[PBEsol] Y at the bcc Mo Σ3(110) twist grain boundary, 0.84 nm² per solute atom (remark: only its sign in r2SCAN was checked against measurements): change in ideal work of separation per segregant atom, Rice-Wang thermodynamic model, segregant at its most favourable site on either fracture surface (negative if embrittling) = -2.56 eV